DFT results

compound & space group & system & theory & result \\
\hline
CsCl-type LaHg & Pm$\bar{3}$m & - & SCAN & N(E) within ~0.2 eV of E$_F$ 1.197 states/eV per atom; average v$_F$ 3.455 10⁵ m/s \\
AlGa$_3$N$_4$ & - & atomically thin sheet & r2SCAN & Γ-point frequency of the computational cell's topmost phonon branch 870.2 cm^-1 \\